LAK on r²SCAN geometries gives an O atom (bonded to 2 In and 2 Zn; 2.97 Å from the defect) at interstitial H (charge -1; as H on metal; nearest metals Zn at 1.7 Å, Ga at 1.7 Å, Zn at 2.9 Å, Zn at 3.0 Å and In at 3.3 Å) in amorphous In-Ga-Zn oxide (In:Ga:Zn = 1:1:2) (remark: such values missed their lab check; a learned potential made the glass; usually not the lowest form at this charge; includes a lasting rearrangement of the glass) a quadrupole coupling C_Q of ¹⁷O of -1.51 MHz.